First-principles data

According to PET-OMat-S (machine-learned potential), CaScSb₂ (space group I4/mmm, #139) (+1.2% biaxial strain in the (001) plane) has a strain energy per atom of 2.222 meV/atom and a mean in-plane stress σ∥ (positive = tensile) of 0.991 GPa.

According to N12, In3Al2Sb2As3 (space group Imm2) (+3% biaxial strain in the (010) plane) has a strain energy per atom of 16.28 meV/atom and a mean in-plane stress σ∥ (positive = tensile) of 3.043 GPa.

At the BEEF-vdW level, β-UCdO₄ (+1.6% uniaxial strain along [001]) shows a strain energy per atom of 2.559 meV/atom and a σ (uniaxial, tension positive) of 3.425 GPa.

According to DFT-LDA, Sn₄Ge₂Se₃Te₃ (space group P2/m, #10) (+1% biaxial strain in the (001) plane) has a strain energy per atom of 1.430 meV/atom and a mean in-plane stress σ∥ (positive = tensile) of 0.857 GPa.

According to PET-MAD-S 1.6 (machine-learned potential), TiRh (space group P4/mmm, #123) (-3% uniaxial strain along [001]) has a strain energy per atom of 1.949 meV/atom and a σ (uniaxial, tension positive) of -0.996 GPa.

At the SevenNet-0 (machine-learned potential) level, ScTaC₂ (space group Pmmn, #59) (-3% uniaxial strain along [100]) shows a strain energy per atom of 10.05 meV/atom and a σ (uniaxial, tension positive) of -8.647 GPa.

According to CHGNet 0.3.0 (machine-learned potential), BaRu₂SiP (space group I4mm, #107) (-3% uniaxial strain along [001], other dimensions held) has a strain energy per atom of 3.680 meV/atom and a σ (uniaxial, tension positive) of -1.936 GPa.

According to PET-MAD-S 1.6 (machine-learned potential), Hf₃TiCr₂Si₄ (space group Amm2, #38) (+1% uniaxial strain along [100]) has a strain energy per atom of 0.703 meV/atom and a σ (uniaxial, tension positive) of 1.550 GPa.

According to GGA-PBEsol, In₄GaAlAs₆ (space group Cm, #8) (-0.8% biaxial strain in the (001) plane) has a strain energy per atom of 1.240 meV/atom and a mean in-plane stress σ∥ (positive = tensile) of -0.941 GPa.

According to rMS-RPBEl, cubic Hf₃N₄ (space group I4̄3d, #220) (-1.5% biaxial strain in the (110) plane) has a strain energy per atom of 7.325 meV/atom and a mean in-plane stress σ∥ (positive = tensile) of -7.131 GPa.

According to DFT-LDA, Tl₂O (space group R3̄m, #166) (+1.5% uniaxial strain along [11-20], other dimensions held) has a strain energy per atom of 0.891 meV/atom and a σ (uniaxial, tension positive) of 0.868 GPa.

According to PET-MAD-S 1.6 (machine-learned potential), PoSe₃ (space group Im3̄m, #229) (+0.75% biaxial strain in the (001) plane) has a strain energy per atom of 1.055 meV/atom and a mean in-plane stress σ∥ (positive = tensile) of 0.883 GPa.

At the GGA-PBEsol level, Sc₄N₂Te₃ (space group Pnma, #62) (+3% uniaxial strain along [100]) shows a strain energy per atom of 4.782 meV/atom and a σ (uniaxial, tension positive) of 2.319 GPa.

At the PET-OMat-S (machine-learned potential) level, Ti₃Pd₅ (space group P4/mmm, #123) (+2.4% uniaxial strain along [100], other dimensions held) shows a strain energy per atom of 4.860 meV/atom and a σ (uniaxial, tension positive) of 4.083 GPa.

At the SevenNet-l3i5 (machine-learned potential) level, Sc₄AsSe₃ (space group Cmmm, #65) (+3% uniaxial strain along [010]) shows a strain energy per atom of 6.845 meV/atom and a σ (uniaxial, tension positive) of 3.453 GPa.

At the r²SCAN level, Mo₂Cr₃C₂ (space group C2/m, #12) (+1.2% uniaxial strain along [100]) shows a strain energy per atom of 1.254 meV/atom and a σ (uniaxial, tension positive) of 3.631 GPa.

At the r²SCAN level, Cu₄Al (space group P2₁3, #198) (-1% biaxial strain in the (110) plane) shows a strain energy per atom of 2.032 meV/atom and a mean in-plane stress σ∥ (positive = tensile) of -2.332 GPa.

At the EAM (force field) level, Ag5Al4 (space group P-1) (+1.5% uniaxial strain along [001], other dimensions held) shows a strain energy per atom of 1.644 meV/atom and a σ (uniaxial, tension positive) of 1.996 GPa.

At the GGA-PBEsol level, D019 Ti₃Sn (space group P6₃/mmc, #194) (-1% biaxial strain in the (0001) plane) shows a strain energy per atom of 3.081 meV/atom and a mean in-plane stress σ∥ (positive = tensile) of -2.594 GPa.

At the GGA-PBEsol level, InSb (space group Pmna, #53) (+3% uniaxial strain along [001], other dimensions held) (remark: doubtful) shows a strain energy per atom of 8.330 meV/atom.

At the MACE-MPA-0 (machine-learned potential) level, TlSe-type InGaTe₂ (+3% uniaxial strain along [100]) shows a strain energy per atom of 1.857 meV/atom and a σ (uniaxial, tension positive) of 0.618 GPa.

At the r²SCAN level, Hg2Cd3S4Te (space group R3m) (+1.5% biaxial strain in the (10-10) plane) shows a strain energy per atom of 2.276 meV/atom and a mean in-plane stress σ∥ (positive = tensile) of 1.028 GPa.

At the vdW-DF-C09 level, cubic perovskite KNbO₃ (+2% uniaxial strain along [001]) shows a strain energy per atom of 5.854 meV/atom and a σ (uniaxial, tension positive) of 7.257 GPa.

According to PET-OMAD-S (machine-learned potential), TiZrN₂ (space group C2/m, #12) (+0.8% uniaxial strain along [010]) has a strain energy per atom of 0.648 meV/atom and a σ (uniaxial, tension positive) of 2.385 GPa.

At the SevenNet-0 (machine-learned potential) level, Ba2HfOS3 (space group Immm) (-1% biaxial strain in the (001) plane) shows a strain energy per atom of 2.825 meV/atom and a mean in-plane stress σ∥ (positive = tensile) of -1.901 GPa.

At the HSE level, Ir₂CoPdSi₂ (space group P3m1, #156) (-2% biaxial strain in the (0001) plane) (remark: doubtful) shows a strain energy per atom of 13.88 meV/atom and a mean in-plane stress σ∥ (positive = tensile) of -7.936 GPa.

At the PET-OMat-S+D3(BJ) (machine-learned potential) level, C7H7ClO4 (space group P-1) (+4.5% biaxial strain in the (010) plane) shows a strain energy per atom of 2.138 meV/atom and a mean in-plane stress σ∥ (positive = tensile) of 0.583 GPa.

At the PET-OMat-S (machine-learned potential) level, Fe₃B (space group Pnma, #62) (+2% biaxial strain in the (010) plane) shows a strain energy per atom of 7.359 meV/atom and a mean in-plane stress σ∥ (positive = tensile) of 5.879 GPa.

According to GGA-PBEsol, Ti₃Re₈Al (space group P3m1, #156) (+1.5% biaxial strain in the (0001) plane) has a strain energy per atom of 8.755 meV/atom and a mean in-plane stress σ∥ (positive = tensile) of 5.898 GPa.

According to r²SCAN, Cr3Ge (space group Pm-3n) (-4.5% biaxial strain in the (111) plane) has a strain energy per atom of 79.77 meV/atom and a mean in-plane stress σ∥ (positive = tensile) of -25.75 GPa.

According to CHGNet 0.3.0 (machine-learned potential), K₄HgP₂ (space group R3̄m, #166) (+0.5% biaxial strain in the (11-20) plane) has a strain energy per atom of 0.128 meV/atom and a mean in-plane stress σ∥ (positive = tensile) of 0.114 GPa.

At the PET-OMat-S (machine-learned potential) level, Ni5Sn (space group Cmmm) (+3% biaxial strain in the (001) plane, other dimensions held) shows a strain energy per atom of 23.41 meV/atom and a mean in-plane stress σ∥ (positive = tensile) of 9.533 GPa.